{"compound": "In3 Te4", "space_group": "No. 166", "method": "r2SCAN+rVV10", "average self-force constant of In [N/m]": 72, "average self-force constant of Te [N/m]": 75}
{"compound": "Mg1 O4 Ti2", "space_group": "No. 74", "method": "r2SCAN+U", "average self-force constant of Mg [N/m]": 175, "average self-force constant of Ti [N/m]": 275, "average self-force constant of O [N/m]": 193}
{"compound": "Cr2 F6 In1", "space_group": "No. 5", "method": "r2SCAN+U", "average self-force constant of In [N/m]": 27, "average self-force constant of Cr [N/m]": 329, "average self-force constant of F [N/m]": 115}
{"compound": "Al1 Cu2 Ga1 Te4", "space_group": "No. 82", "method": "r2SCAN+rVV10", "average self-force constant of Cu [N/m]": 71, "average self-force constant of Ga [N/m]": 126, "average self-force constant of Al [N/m]": 136, "average self-force constant of Te [N/m]": 135}
{"compound": "Mg2Sc3CrS8", "space_group": "R-3m", "method": "r2SCAN meta-GGA", "average self-force constant of Mg [N/m]": 103, "average self-force constant of Sc [N/m]": 142, "average self-force constant of Cr [N/m]": 154, "average self-force constant of S [N/m]": 127}
{"compound": "Ca2BiF", "space_group": "P21/c", "method": "r2SCAN+rVV10", "average self-force constant of Ca [N/m]": 83, "average self-force constant of Bi [N/m]": 70, "average self-force constant of F [N/m]": 92}
{"compound": "CsBa2SnS4Cl", "space_group": "I4/mcm", "method": "r2SCAN+rVV10", "average self-force constant of Cs [N/m]": 32, "average self-force constant of Ba [N/m]": 68, "average self-force constant of Sn [N/m]": 249, "average self-force constant of S [N/m]": 100, "average self-force constant of Cl [N/m]": 37}
{"compound": "Ag₃BO₃ (silver orthoborate)", "space_group": "No. 167", "method": "r2SCAN meta-GGA", "average self-force constant of Ag [N/m]": 111, "average self-force constant of B [N/m]": 574, "average self-force constant of O [N/m]": 306}